First-principles data

indium oxide (P6_3/mmc), at 6 GPa; LC-ωPBE+SOC; calculated bandgap: 7.80 eV; vs experiment: In2O3 (cubic, Ia-3) at ambient pressure: band gap 2.8 eV (direct)
LaCu2BiO2Se2 (P4mm); DFT-PBEsol; calculated bandgap: 0.26 eV
RbK3Zn2As2H2 (Pm); DFT-HSE06; calculated bandgap: 2.36 eV
W2Ti2GeSi7 (P4mm); DFT-HSE06; calculated bandgap: 0.00 eV
HfCu2 (P6/mmm), +2.25% biaxial strain in the (0001) plane; DFT-HSE06; calculated bandgap: 0.00 eV
Sr2RuGa (R3m), +1.5% biaxial strain in the (0001) plane, other dimensions held; DFT-HSE06; calculated bandgap: 0.00 eV
Mg3Au3Ge (R-3m); DFT-r2SCAN; calculated bandgap: 0.00 eV
C15 NbCo2, +2% biaxial strain in the (001) plane; DFT-HSE06; calculated bandgap: 0.00 eV; vs experiment: unstrained NbCo2 (MgCu2 type, Fd-3m): band gap 0 eV (a metal, no gap)
Ga2ScAsS3 (Cm); DSH; calculated bandgap: 2.25 eV
ThO2 (Fm-3m), at 9 GPa; SCAN; calculated bandgap: 4.92 eV; vs experiment: ThO2 (Fm-3m) at ambient pressure: band gap 5.5 eV (approximate)
CaBe2P2 (P-3m1), on the lattice of SrBe2P2; TPSS; calculated bandgap: 0.94 eV
ordered PtSi0.5Ge1.5 (P3m1), on the lattice of Sn2SiGe3; DFT-HSE06; calculated bandgap: 0.00 eV
ordered Hf0.2Ti0.8S2 (C2/m), +1.6% biaxial strain in the (001) plane, other dimensions held; EV93; calculated bandgap: 0.46 eV
KSrSb (P4/nmm), on the lattice of KCaSb; rVV10; calculated bandgap: 1.22 eV
Ta2NbAu (P4/mmm); DFT-HSE06; calculated bandgap: 0.00 eV
W8Hg (I4/mmm), +2.4% uniaxial strain along [001]; DFT-HSE06; calculated bandgap: 0.00 eV
MoGeO2 (R-3m); HSE12s; calculated bandgap: 0.00 eV
Hf2Pt2AlSb (I-42d); DFT-PBEsol; calculated bandgap: 1.01 eV
Au3CoNi2O6 (C2/m); DFT-HSE06 (remark: not the ground state); calculated bandgap: 0.00 eV
Ba2TiSnSe6 (Fm-3m); DFT-r2SCAN; calculated bandgap: 0.00 eV
CuIn3Sb2Te2 (P-4m2); DFT-HSE06; calculated bandgap: 0.54 eV
Cs2SeI4 (I4/mmm), +2.4% biaxial strain in the (001) plane, other dimensions held; DFT-HSE06; calculated bandgap: 2.60 eV
Ta3V2W (Cmmm), on the lattice of Ta3Nb2W; DFT-HSE06; calculated bandgap: 0.00 eV
Ta3Fe3Ni3AlGa2 (Imm2); HISS; calculated bandgap: 0.00 eV
Nb4Co3Ir (I4/mmm); HSE12s; calculated bandgap: 0.00 eV
IrCu4Al5 (P4/m); LAK; calculated bandgap: 0.00 eV
Sc3Ni2Zn (P4/mmm); r2SCAN-L; calculated bandgap: 0.00 eV
ReO3-type calcium hexafluorozirconate; DFT (LDA); calculated bandgap: 7.10 eV
cadmium oxide (R3m), +2% uniaxial strain along [0001]; DFT-HSE06; calculated bandgap: 1.05 eV; vs experiment: unstrained CdO (phase not stated): band gap 0.84 eV (low-temperature data where available)
Pd3WS3Se2 (Cm); DFT-r2SCAN; calculated bandgap: 0.00 eV
Zr2RuZn (P4/mmm), on the lattice of Ti2RuZn; DFT-HSE06; calculated bandgap: 0.00 eV
Ti2InC MAX phase, +3.6% biaxial strain in the (10-10) plane; WC; calculated bandgap: 0.00 eV; vs experiment: unstrained Ti2InC (P63/mmc): band gap 0 eV (a metal, no gap)